First-principles data

Q: What does r2SCAN+rVV10 give for Sn2TeSe6 in C2/m?
A: The electron mass (at 14° from the normal to the bc plane) is 0.19 m_e, the electron mass (along b) is 0.63 m_e and the electron mass (at 14° from c) is 0.72 m_e.

Task: estimate the r²SCAN result for Nb4Ti3Ba8O24 in P3m1.
Answer: electron mass (in the ab plane) 1.1 m_e

Task: estimate the r2SCAN+U result for WUTlO6 in Imma.
Answer: electron mass (along a) 0.67 m_e, electron mass (along c) 1.0 m_e and electron mass (along b) 1.9 m_e

Task: estimate the r²SCAN result for W2LaLiO8 in P-1.
Answer: electron mass (at 18° from the normal to the bc plane) 6.8 m_e, electron mass (at 17° from [011]) 7.4 m_e and electron mass (at 10° from [11−1]) 12 m_e